crystal  space group  system  method  remark  substitution energy E_sub [eV]
In2S3  R-3c  Ge substituting for In, 1 in 12  GGA-PBE  doubtful: it includes the strain energy of another functional's geometry  1.30
LiBeAs  No. 129  germanium-for-arsenic substitution, sublattice concentration 1/8  DFT-LDA  doubtful: it includes the strain energy of another functional's geometry  1.27
NaAu2  Fd-3m  Hf substituting for Na, 1 in 8  PET-OMAD-S (machine-learned potential)  -  1.29
TaMo3S8  P-6m2  As substituting for S (site 1 of 4), 1 in 24  r2SCAN+D3(BJ)  -  2.53
Ba5Si3  No. 130  strontium-for-barium substitution (13-fold site), sublattice concentration 1/20  vdW-DF-cx  doubtful: it includes the strain energy of another functional's geometry  -0.10
ZrTiCoSi2  I-4m2  Mn substituting for Zr, 1 in 5  MACE-MPA-0 (machine-learned potential)  -  2.81
calcium zirconium sulfide (CaZrS3)  No. 62  selenium-for-sulfur substitution (next to 2 Zr), sublattice concentration 1/24  DFT-LDA  doubtful: it includes the strain energy of another functional's geometry  0.68
SnGe  R-3m  Ga substituting for Sn, 1 in 14  MACE-MPA-0 (machine-learned potential)  -  -0.19
WRuSi  No. 157  aluminum-for-silicon substitution (3-fold site), sublattice concentration 1/9  GGA-PBE  doubtful: it includes the strain energy of another functional's geometry  1.06
ordered Sn0.5Ge0.25Si0.25  No. 156  phosphorus-for-silicon substitution (next to 4 Sn), sublattice concentration 1/8  r2SCAN meta-GGA  -  0.22
ordered Sn0.25Si0.25Ge0.5  No. 156  indium-for-tin substitution (next to 4 Ge), sublattice concentration 1/8  DFT-LDA  -  0.30
PtSSe  P3m1  Bi substituting for Pt (next to 6 Se), 1 in 8  DFT-LDA  doubtful: it includes the strain energy of another functional's geometry  1.12
Ga4Al3As7  No. 1  selenium-for-arsenic substitution (site 6 of 7), sublattice concentration 1/14  GGA-PBE  doubtful: it includes the strain energy of another functional's geometry  0.38
1T-platinum diselenide  No. 164  iodine-for-selenium substitution, sublattice concentration 1/18  PET-OMat-S (machine-learned potential)  doubtful: it includes the strain energy of another functional's geometry  0.69
Mg16ScAl12  No. 217  tin-for-magnesium substitution (16-fold site), sublattice concentration 1/16  SCAN  doubtful: it includes the strain energy of another functional's geometry  0.09
Li4Zn4AsP3  No. 215  tin-for-arsenic substitution, sublattice concentration 1/4  PBE+D3(BJ)  doubtful: it includes the strain energy of another functional's geometry  2.05
Ga5AlAs6  R3  Si substituting for As (site 3 of 4), 1 in 12  PBEsol+D3  doubtful: it includes the strain energy of another functional's geometry  1.46
ordered Hf0.75Ti0.25C  No. 65  manganese-for-titanium substitution, sublattice concentration 1/4  GGA-PBEsol  doubtful  3.12
ZrNbC2  No. 166  tungsten-for-niobium substitution, sublattice concentration 1/7  r2SCAN meta-GGA  -  1.55
Ti8N5  No. 115  fluorine-for-nitrogen substitution (site 2 of 4), sublattice concentration 1/10  r2SCAN meta-GGA  -  0.63
In2Al3P4As  No. 160  tin-for-indium substitution (next to 4 P), sublattice concentration 1/8  MACE-MPA-0 (machine-learned potential)  -  0.60
ordered Si0.5Ge0.5  No. 44  tin-for-germanium substitution (site 3 of 3), sublattice concentration 1/15  PET-OMat-S (machine-learned potential)  -  0.41
cubic silicon diphosphide  -  germanium-for-silicon substitution, sublattice concentration 1/8  DFT-LDA  -  0.78
Ga3Al3P4Sb2  No. 25  tin-for-antimony substitution (next to 4 Ga), sublattice concentration 1/4  GGA-PBEsol  -  0.62